monoclinic Mn2SnSeS2 [No. 12] (fixed SnPt2SeS2 cell) was studied in GGA-PBEsol, where its density of states within about 0.4 eV of the Fermi level equals 0.591 states/eV per atom, its spin polarisation near the Fermi level equals -27.62 % and its largest spin moment on one atom equals 4.088 μB. Within mBEEF, CrAg3Te4 [P-43m] is found to have a density of states within about 0.4 eV of the Fermi level of 0.584 states/eV per atom, a spin polarisation near the Fermi level of 18.52 % and a largest spin moment on one atom of 2.959 μB. rhombohedral ordered Mo0.5W0.5Ir3Ge4 [No. 146] was studied in LDA, where its density of states within about 0.4 eV of the Fermi level equals 0.490 states/eV per atom. Within N12-SX, trigonal ordered Hf0.75Zr0.25Se0.75Te1.25 [No. 156] (at 1 gigapascals) is found to have a density of states within about 0.4 eV of the Fermi level of 0.139 states/eV per atom. Within r²SCAN, trigonal Sn3Ni2La9 [No. 164] is found to have a density of states within about 0.4 eV of the Fermi level of 0.988 states/eV per atom. trigonal ordered MoVS1.5Te2.5 [No. 156] was studied in rVV10, where its density of states within about 0.4 eV of the Fermi level equals 0.379 states/eV per atom, its spin polarisation near the Fermi level equals -15.45 %, its shear modulus (Hill average) equals 23.17 GPa, its Young's modulus (Hill average) equals 58.98 GPa, its elastic constant C11 equals 115.3 GPa and its elastic constant C12 equals 39.06 GPa. PtIrNiSi3 [Pm] was studied in GGA-PBEsol, where its density of states within about 0.4 eV of the Fermi level equals 0.213 states/eV per atom. Within r²SCAN, rhombohedral GaIrRuCr [No. 160] (ε_[1-100] = -1%, uniaxial) (remark: doubtful: the average over energy may be far from the value at the Fermi level itself, and can even change the other way) is found to have a density of states within about 0.4 eV of the Fermi level of 0.275 states/eV per atom. Within GGA-PBEsol, La8P4Se2S [C2/m] (-1.6% uniaxial strain along [010]) is found to have a density of states within about 0.4 eV of the Fermi level of 0.583 states/eV per atom, an energy relative to the unstrained cell of 3.756 meV/atom and a uniaxial stress, positive in tension of -2.764 GPa. Within GGA-PBEsol, monoclinic Ni5Pt3Ge3Si5 [No. 8] is found to have a density of states within about 0.4 eV of the Fermi level of 0.310 states/eV per atom. Within mBEEF, orthorhombic GeSi4C7 [No. 38] is found to have a density of states within about 0.4 eV of the Fermi level of 0.195 states/eV per atom. Fe2InSi [P4/mmm] (spins alternating (100) planes) was studied in PBEsol+SOC, where its density of states within about 0.4 eV of the Fermi level equals 1.087 states/eV per atom, its largest spin moment on one atom equals 0.574 μB, its largest orbital moment on one atom, in size equals 0.028 μB and its energy relative to the ferromagnetic start equals 9.97 meV per Fe atom. Within GGA-PBEsol, Pd2Au8InSn [P-1] (-1.5% biaxial strain in the (001) plane) is found to have a density of states within about 0.4 eV of the Fermi level of 0.325 states/eV per atom and a mean in-plane stress, positive in tension of -1.794 GPa. Ti4CoCu8Al3 [P4/mmm] was studied in GGA-PBEsol, where its density of states within about 0.4 eV of the Fermi level equals 0.772 states/eV per atom, its spin polarisation near the Fermi level equals -9.91 %, its shear modulus (Hill average) equals 57.07 GPa, its Young's modulus (Hill average) equals 151.2 GPa, its elastic constant C11 equals 175.0 GPa and its elastic constant C12 equals 118.0 GPa. Within r²SCAN, monoclinic ordered Cd0.125Hg0.875Te [No. 12] is found to have a density of states within about 0.4 eV of the Fermi level of 0.467 states/eV per atom. Within HSE, tetragonal Zn4CuCaBaGe3 [No. 115] is found to have a density of states within about 0.4 eV of the Fermi level of 0.270 states/eV per atom.